Calculated properties

PBEsol + transition-state theory with r²SCAN vibrations gives Al1 Cu3 (space group Pmmn) (Al-rich by 0.2 at.%, lattice parameter a smaller than b) (remark: the same calculation in r2SCAN missed its lab check on diffusion in compounds; leaves out a mechanism that could be faster; a lower path may exist) a Arrhenius activation energy at 300 °C of the net-transport (not tracer) diffusivity of Cu (along c) of 1.90 eV, a log10 of the net-transport (not tracer) diffusivity of Cu in cm²/s at 100 °C (along c) of -27.5, a log10 of the net-transport (not tracer) diffusivity of Cu in cm²/s at 300 °C (along c) of -18.6 and a log10 of the net-transport (not tracer) diffusivity of Cu in cm²/s at 400 °C (along c) of -16.1.
RPBE + transition-state theory with r²SCAN vibrations gives Cu (space group Fm-3m) (remark: the same calculation in r2SCAN missed its lab check on diffusion in compounds, but not in pure metals) a Arrhenius activation energy at 300 °C of the net-transport (not tracer) diffusivity of Cu of 1.68 eV, a log10 of the net-transport (not tracer) diffusivity of Cu in cm²/s at 100 °C of -24.1, a log10 of the net-transport (not tracer) diffusivity of Cu in cm²/s at 300 °C of -16.1 and a log10 of the net-transport (not tracer) diffusivity of Cu in cm²/s at 400 °C of -13.9.
RPBE + transition-state theory with r²SCAN vibrations predicts that Al1 Cu1 (space group C2/m) (0.2 at.% excess Cu, monoclinic angle β = 125°) (remark: the same calculation in r2SCAN missed its lab check on diffusion in compounds; leaves out a mechanism that could be faster; a lower path may exist) has a Arrhenius activation energy at 300 °C of the net-transport (not tracer) diffusivity of Cu (along c) of 1.63 eV, a log10 of the net-transport (not tracer) diffusivity of Cu in cm²/s at 100 °C (along c) of -22.4, a log10 of the net-transport (not tracer) diffusivity of Cu in cm²/s at 300 °C (along c) of -14.7 and a log10 of the net-transport (not tracer) diffusivity of Cu in cm²/s at 400 °C (along c) of -12.6.
r²SCAN + transition-state theory with r²SCAN vibrations gives Al2 Cu1 (space group I4/mcm) (stoichiometric composition) (remark: this method missed its lab check on diffusion in compounds; a lower path may exist) a Arrhenius activation energy at 300 °C of the net-transport (not tracer) diffusivity of Cu (in the basal plane) of 2.23 eV, a log10 of the net-transport (not tracer) diffusivity of Cu in cm²/s at 100 °C (in the basal plane) of -30.2, a log10 of the net-transport (not tracer) diffusivity of Cu in cm²/s at 300 °C (in the basal plane) of -19.7, a log10 of the net-transport (not tracer) diffusivity of Cu in cm²/s at 400 °C (in the basal plane) of -16.7, a prefactor of the net-transport (not tracer) diffusivity of Cu (in the basal plane) of 0.9 cm²/s and an activation volume of the net-transport (not tracer) diffusivity of Cu (in the basal plane) of 0.72 atomic volumes.